Simulation summary

With r2SCAN+rVV10, we obtain for Ba3SiO in Pnma an incompressibility of 43 GPa.

Calculations on the (100) face of calcium peroxide in Pa-3 with DFT (r2SCAN) yield a specific surface energy of 0.73 J/m2.

Calculations on GaLi4Ge in Amm2 with DFT (r2SCAN) yield a rigidity modulus of 34 GPa and an E-modulus of 79 GPa.

Calculations on brownmillerite barium indate with r2SCAN (on a learned potential's structures, which DFT didn't relax again where its forces were small, with any size correction from that potential's own relaxations) yield an interstitial H migration barrier along the lowest-energy path of 0.492 eV.

With hybrid DFT (HSE06), we obtain for ZnDyCsSe3 in Cmcm (remark: 4f levels left out) a theoretical E_g of 3.02 eV.

With r2SCAN+rVV10, we obtain for 1:2 ordered perovskite barium magnesium niobate a net spin moment of 0.00 μB/atom.

Calculations on the (010) surface of GdNi in Cmcm with DFT (r2SCAN) yield an E_ads(H) from r2SCAN of -0.79 eV, an E_ads(S) from r2SCAN of -3.442 eV and a r2SCAN adsorption energy of H relative to that of S of 2.65 eV.

With DFT (r2SCAN), we obtain for Fe10Sr10O29 in Pmmm an incompressibility of 155 GPa.

With DFT (r2SCAN), we obtain for the (131) face of MnYB in Cmcm a work function φ of 2.76 eV.

With HSE06+D3, we obtain for Sn5S6 in C2/m a heat of formation of -0.41 eV atom⁻¹.

With DFT (r2SCAN), we obtain for a neutral N vacancy in Sc3Zr4N8 in C2/m a vacancy-induced change in total magnetic moment of 1.01 Bohr magnetons.

Calculations on SnCdSc in Cmmm with r2SCAN+rVV10 yield a crystallographic density D_x of 7.02 g/cm³, an energy above the convex hull of competing phases of 28 meV atom⁻¹, an energy of cohesion of 3.48 eV atom⁻¹ and an electronic density of states at the Fermi level N(E_F) of 0.42 per eV per atom.

With DFT-PBEsol, we obtain for ScHf5N6 in C2/m a heat of formation of -1.95 eV atom⁻¹.

Calculations on the (211) face of Ga2ZrLi in P4/mmm with DFT (r2SCAN) yield a specific surface energy of 1.53 J/m2.

With DFT (r2SCAN), we obtain for perovskite TmLaO3 an ion-clamped dielectric constant of 4.26, a lowest optical phonon frequency at Γ of 77 1/cm and a maximum zone-center phonon frequency with LO-TO splitting of 633 1/cm.

Calculations on Mg3HgTe4 in I-42m with the study of doping limits (r2SCAN+rVV10, against HSE06's band edges) yield a p-type doping limit above the VBM of 0.30 eV, an n-type doping limit below the conduction band minimum of 0.34 eV and a min(n-type doping limit below CBM, p-type doping limit above VBM) of 0.30 eV.

With DFT (r2SCAN), we obtain for InSc3S6 in C2/c a net spin moment of 0.00 μB/atom.

Calculations on Ga4AuPd3 in R3 with DFT (r2SCAN) yield an average energy of a set of vacancies of 0.49 eV.

Calculations on ZrTi2N4 in Cmcm with DFT (r2SCAN) yield a rigidity modulus of 167 GPa and an E-modulus of 413 GPa.

Calculations on the (111) surface of L12 Pt3In in Pm-3m with the study of a molecule's splitting in DFT (r2SCAN, on a path from the gas that only a learned potential relaxed) (remark: on (111)) yield an energy barrier for dissociating gaseous H2S on the surface (r²SCAN) of 0.00 eV.

Experiment gives PbWO4 (I41/a) a formation enthalpy of -1121 kJ/mol, or -1.9369 eV/atom (298 K). Calculations on raspite (PbWO4) in P21/c with hybrid DFT (HSE06) yield a heat of formation of -1.89 eV atom⁻¹.

With r2SCAN+rVV10, we obtain for Bi2SnSe4 in R-3m a hydrogenic donor ionization energy E_D of 0.5 meV, an effective Bohr radius of a hydrogenic donor of 178.2 angstrom and a static relative permittivity ε_r screening a point charge of 82.0.

Calculations on Ni7Si in Fm-3m with DFT (r2SCAN) yield a max. atomic moment of 0.88 Bohr magnetons, a magnetization of 0.52 T, a Fermi-level spin polarization magnitude of 64 % and an energy of the lowest non-ferromagnetic order relative to the ferromagnetic state of 32 meV per magnetic atom.

With DFT (r2SCAN), we obtain for a Cl_i center in Al3Zr5N in P6_3/mcm (remark: in a cell of 18 atoms) a Cl binding energy (one added atom) of 0.15 eV and a lattice volume expansion due to a single chlorine interstitial of 17.8 Å³.